Calculated properties

B2 VRu (Pm-3m) by LDA → density of states within about 0.4 eV of the Fermi level 1.626 states/eV per atom
RuSb (Pnma), (010) surface, 3.8 Å film by r2SCAN → density of states within about 0.4 eV of the Fermi level 1.103 states/eV per atom
LaNi₆Ge₄ (P6̄m2) by HISS → density of states within about 0.4 eV of the Fermi level 0.419 states/eV per atom
Pd2AuSi4 (R-3m) by HSEsol → density of states within about 0.4 eV of the Fermi level 0.267 states/eV per atom
ZrRuIrRh (Pmmm) by mBEEF → density of states within about 0.4 eV of the Fermi level 0.940 states/eV per atom
V₃B₂ (P4/mbm), Ag replacing vanadium (6-fold site), substitution level 1/18 by r²SCAN+SOC → density of states within about 0.4 eV of the Fermi level 0.417 states/eV per atom
Ru₂Co₂PtAl₅ (P4mm), neutral vacant Co site (14-fold site), supercell of 40 atoms by PBEsol → density of states within about 0.4 eV of the Fermi level 0.512 states/eV per atom, spin polarisation near the Fermi level -0.05 %
Ga₅N₃P₂ (R3m), neutral vacant Ga site (site 2 of 5), supercell of 30 atoms by PBEsol → density of states within about 0.4 eV of the Fermi level 0.261 states/eV per atom